Simulation summary

formula & symmetry & theory & result \\
\hline
Ta6RhSn & Pm-3, no. 200 & DFT (r2SCAN) & avg. Bader charge (Ta) 0.44 e; avg. Bader charge (Rh) -1.67 e; avg. Bader charge (Sn) -0.96 e \\
CuCoO3 & R-3, no. 148 & r2SCAN+U & bulk/shear modulus ratio 1.87; compressional wave velocity 7.86 km s⁻¹; speed of sound (transverse waves) 4.39 km s⁻¹; average sound velocity 4.89 km s⁻¹; Debye temperature (Θ_D) 700 K; κ_min 2.1 W m⁻¹ K⁻¹ \\
Mg2RuGa3 & P63/mmc, no. 194 & DFT (r2SCAN) & cell volume per atom 16.5 Å³/atom \\
Mn2Rh & Cmcm, no. 63 & DFT (r2SCAN) & Mn–Mn nearest-neighbor distance 2.62 angstrom; nearest-neighbour bond length d(Mn–Rh) 2.65 angstrom \\
CaAg2Al & R-3m, no. 166 & DFT (r2SCAN) & interband ε_2 at 3 eV 4.6; interband ε_2 at 5 eV 4.6 \\
L12 HfAl3 & - & DFT (r2SCAN) & bare intraband plasma frequency ħω_p 7.30 eV; ħω of the lowest plasmon 16.62 eV; plasmonic figure of merit −ε′/ε″ at 633 nm 0.18; solar absorptance α_s (opaque) 34 %; T_vis of a 10 nm film 31 %; mean imaginary dielectric constant ε₂ due to interband transitions at wavelengths of 800 to 2500 nm 28 \\
Tl2CuICl3 & Immm, no. 71 & r2SCAN+rVV10 & formation energy from the elements -0.82 eV per atom \\
NbCoZn & P-62m, no. 189 & DFT (r2SCAN) & avg. Bader charge (Nb) 1.04 e; avg. Bader charge (Co) -0.82 e; avg. Bader charge (Zn) -0.22 e \\